- Ru(0001) with adsorbed RuO₄: rev-vdW-DF2 (remark: this method missed its lab check on binding energies; some starts fell apart, so it may be short-lived) G_ads (harmonic), 10 Pa, 200 °C -3.49 eV, G_ads (harmonic), 10 Pa, 300 °C -3.25 eV, G_ads (harmonic), 10 Pa, 400 °C -3.01 eV
- copper interstitial in amorphous W₆₄B₂₀N₁₆, inserted into the largest voids, then relaxed, average over sites: r²SCAN (remark: not checked against measurements; a learned potential made the glass) incorporation energy with respect to bulk Cu 0.89 eV
- MoS₂ monolayer with an O adatom density of 2.9 nm⁻², surface unit cell of 1.40 nm²: r2SCAN+rVV10 (remark: this coverage is unstable against its neighbours, or a lower structure was missed) mean Bader charge before modification of surface S bonded to 1 O of the added atoms -0.66 e, avg. Bader partial charge, surface S carrying 1 added O, after modification 0.56 e, pre-modification average S–Mo back-bond distance (bonds that remain unbroken) at surface S sites that bind 1 added O 2.403 Å, final mean length of surviving S–Mo back bonds at surface S coordinated by 1 added O 2.373 Å
- the gas-phase dissociative electron attachment e⁻ + GaCl(NH2)2 → Ga(NH2)2 + Cl⁻: PBE0-D3(BJ)//ωB97X-D3(BJ) (remark: not checked against measurements) thermochemical threshold at 0 K 0.99 eV
- Hf₀.₅Zr₀.₅O₂, antipolar o-phase (Pbca), Al on 6.25% of cation sites, 1.56% of O sites vacant for charge compensation and another 1.56% of O sites vacant without compensation, fully relaxed, single Hf₁₅Zr₁₅Al₂O₆₂ SQS: r²SCAN (remark: not checked against measurements) smallest pseudocubic lattice constant 5.010 Å, intermediate axis length of the pseudocubic unit cell 5.063 Å, max(a_pc, b_pc, c_pc) 5.217 Å
- reaction Co(tmeda)* → Co* + tmeda* on Si-terminated CoSi2(111) precovered with 2.7 Co per nm², 1.12 nm² cell, tmeda: tetramethylethylenediamine: RPBE//rev-vdW-DF2 (remark: this method puts whole depositions too far uphill) reaction energy for separately adsorbed reactants and products -0.03 eV
- cubic Y2O3 (space group Ia-3), Ga on Y's site, on the 8a site with 6 O neighbours at a mean 2.28 Å: DD-RSH-CAM (remark: the host's gap may be too wide) (4+/3+) thermodynamic transition level above the valence band edge 0.94 eV, (4+/3+) thermodynamic transition level below the conduction band edge 6.14 eV, (0/2−) thermodynamic transition level above the valence band edge 5.75 eV, (0/2−) thermodynamic transition level below the conduction band edge 1.34 eV
- antipolar orthorhombic ZrO₂ (space group Pbca) in which gadolinium and silicon substitute for 12.5% and 6.25% of the cations, respectively, and 3.12% of the oxygen sites are left empty to compensate, fully relaxed, single Zr₂₆Gd₄Si₂O₆₂ SQS: GGA-PBEsol (remark: not checked against measurements; 4f levels left out) theoretical E_gap (counting any defect levels) 3.6 eV
- α-cristobalite SiO₂(101) with a surface OCH₃ density of 4.9 nm⁻², surface O atom (bonded to C and Si; 1.3 Å below the surface's top heavy atom; one of 4 alike): r2SCAN ΔSCF on r2SCAN+rVV10 geometries (remark: its lab check passed, but had no case like this) O 1s CEBE (vs. vacuum, calibrated to one measured line) 537.11 eV, O 1s binding energy shift relative to the substrate peak 0.26 eV, O 1s XPS shift due to initial-state effects, measured from the substrate's own peak 0.04 eV, final-state component of the O 1s CLS (referenced to the substrate line) 0.22 eV
- clean GaAs(001)-c(4×4)β, reaction SiH4(g) → SiH3* + H* (dissociative adsorption) at the two atoms of one dimer (bare As and bare As), the dimer is the middle one of its block, 1.28 nm² cell: HSE06-D3(BJ)//r2SCAN+rVV10 (remark: not checked against measurements) adsorption energy before reaction, E(adsorbed) − E(separated) -0.38 eV
- reaction Ti(CH3CH(CH3)O)3(CH3C(CH3)O)* → Ti(CH3CH(CH3)O)3* + CH3C(CH3)O* on Al-terminated Al3Ti(110): harmonic transition-state theory on rev-vdW-DF2 (remark: this method missed its lab check on barriers) log10(k_1/s⁻¹), forward step, T = 200 °C 2.6, log10(k_1/s⁻¹), forward step, T = 300 °C 4.5, log10(k_1/s⁻¹), forward step, T = 400 °C 5.8, log10 of the reverse rate coefficient in s⁻¹ per surface site at 300 °C, for unit coverages of the reacting species 7.1
- amorphous phase of HfO₂, reaction Hf-O + HBr → Hf-Br + H-O of one molecule with one Hf-O bond, single representative site, r(Hf–O) = 2.12 Å, 6 O on the attacked Hf, 4 Hf on the leaving O, angles to the bond 89°/102°/137°: PBE0-D3(BJ) on r2SCAN+rVV10 geometries (remark: a learned potential made the glass; the molecule falls apart with no barrier) theoretical cell bandgap at the Γ point after the reaction 5.55 eV
- aqueous-phase [AlF(OH)(H₂O)₄]+, octahedral, S = 0: B3LYP-D4/C-PCM with no outer waters O–H bond length for the most positively charged H 0.972 Å, zero-point vibrational energy 304.1 kJ mol⁻¹, ligancy of Al 6
- m-zirconium oxide, F_O defect, three-coordinate oxygen site, charge state +1, defect density 1 × 10^20 cm^-3, without electron-phonon scattering: HSE06 (partly with r2SCAN force constants) + T-matrix and Boltzmann transport (remark: the same calculation in r2SCAN missed its lab check on dopants that give free carriers; the defect's scattering is probably a little low; the host's anharmonic force constants fit less well than usual) mean phonon relaxation rate due to defect scattering at 1.5 THz 0.16 ns⁻¹, mean phonon relaxation rate due to defect scattering at 2 THz 0.49 ns⁻¹, mean phonon relaxation rate due to defect scattering at 3 THz 3.4 ns⁻¹, mean phonon relaxation rate due to defect scattering at 4 THz 21 ns⁻¹, mean phonon relaxation rate due to defect scattering at 6 THz 46 ns⁻¹, mean phonon relaxation rate due to defect scattering at 8 THz 52 ns⁻¹
- unpassivated In₀.₅Ga₀.₅As(110) surface, etch step HF(g) → F (on 1 In) + H (on 1 As) (HF splitting its H-F bond, starting over In and As), 1.46 nm² supercell: r2SCAN+rVV10 (remark: the alloy is an ordered stand-in) difference in outward supercell dipole between the transition state and the starting surface (TS minus surface) -0.10 e Å, change in outward dipole moment per cell from the initial surface to the adsorbed products -0.18 e Å
- gaseous SeMe(vinyl)⁻, doublet, in loosely held pieces, anion of: methyl(vinyl)selenium: ωB97X-D3(BJ) (remark: the ion is at best metastable) zero-point vibrational energy (ZPVE) 1.976 eV
- Σ53 (6-41)[11-2] symmetric tilt grain boundary in CsCl-type RuAl: GGA-PBEsol (remark: not checked against measurements) work of separation of the interface 3.87 J m-2
- non-crystalline InGaZnO₄ formed by cooling at 3 kelvin per picosecond, Zn atom (bonded to 4 O at 1.88 to 2.23 Å), defect-free, melt-quenched sample 8: HSE06 on r2SCAN geometries (remark: such values missed their lab check; a learned potential made the glass) nuclear quadrupole coupling constant C_Q of ⁶⁷Zn 31.4 MHz
- a rearranged form of bare C54-TiSi2(001), after adsorbing 7.7 Cl per nm², 1.57 nm² cell: rev-vdW-DF2//r2SCAN+rVV10 (remark: a rebuilt layer, which a real surface needn't reach) work function 5.61 eV, ΔWF vs. unmodified surface 1.02 eV
- Al₃YN₄ (space group Cm), La_Al defect, ordered alloy, lattice site 2a, coordination shell N ×4 at avg. 1.96 Å, best-case growth for forming this defect, Δμ(La) = -2.05 eV, Δμ(Al) = -2.23 eV w.r.t. the pure elements: r2SCAN with HSE06 band edges (remark: the host itself is unstable; the chemical potentials are unsure; not converged with the cell's size; not checked against measurements) E_f(q = 0, E_F = E_VBM) 0.40 eV, E_f(q = -1, E_F = E_VBM) 4.43 eV, E_f(q = -2, E_F = E_VBM) 8.69 eV, E_f(q = -3, E_F = E_VBM) 11.85 eV, E_f(q = -4, E_F = E_VBM) 16.12 eV, ΔH_f (E_F = E_VBM + E_g/2) 0.40 eV
- isolated system of one neutral vanadium atom and one neutral nickel atom, lowest electronic state found, relative to the separated-atom limit: scalar-relativistic CCSD(T) (remark: not checked against measurements) pair interaction energy at an interatomic distance of 1.2 Å 19.78 eV, pair interaction energy at an interatomic distance of 1.3 Å 10.64 eV, pair interaction energy at an interatomic distance of 1.4 Å 5.491 eV, pair interaction energy at an interatomic distance of 1.5 Å 2.695 eV
- the gas-phase dissociative electron attachment e⁻ + MoOCl4 → MoOCl3⁻ + Cl: B2GP-PLYP-D3(BJ)//ωB97X-D3(BJ) (remark: not checked against measurements) thermochemical threshold at 0 K -0.69 eV
- an O vacancy near the interface of Al2O3 on GaN(0001), 2.7 Å into the amorphous Al2O3 from interface 1, the Ga face, (0001), of GaN against Al2O3, total charge 0, reaction: the O vacancy + H2 → 2 H on its cations: HSE (remark: one path at one site in one model; the reactants have a lower arrangement; not checked against measurements) ΔE_IS vs. neutral site + H₂(g) 0.81 eV
- the gas-phase dissociative electron attachment e⁻ + c-C5F8 → C5F7⁻ (SMILES F[C]1C(F)=C(F)C(F)(F)C1(F)F) + F, parent molecule: octafluorocyclopentene: ωB97M-V//ωB97X-D3(BJ) (remark: not checked against measurements) thermochemical threshold at 0 K 2.24 eV